{"formula": "aqueous [Co(C2H6O2)(H2O)4]²⁺", "case": "octahedral, quartet, ligand bound by 2 alcohol OH, protonated at coordinated alcohol O ×2; ligand, in any protonation state: ethylene glycol", "xc": "ωB97M-V/SMD//B3LYP-D4 with no outer waters", "lowest Wiberg bond order from Co to the ligand's alcohol OH": 0.15, "highest Wiberg bond order from Co to the ligand's alcohol OH": 0.16, "lowest Wiberg bond order from Co to water": 0.16, "highest Wiberg bond order from Co to water": 0.17}